Computed values

When Zr₄SiC₂P in #187 is calculated with PET-OMat-S (machine-learned potential), the compression modulus is 156 GPa. When As substituting for Te (next to 3 Ba, 2 Ca and 1 Sr) in Ba2SrCaTe4 in P2/m (6.25% As) is calculated with HSE06, the calculated widest gap in the density of states around EF is 1.113 eV, the calculated energy gap between occupied and unoccupied states is 0.875 eV, the net spin magnetisation per cell is 1 μB and the highest spin moment of any atom is 0.617 μB.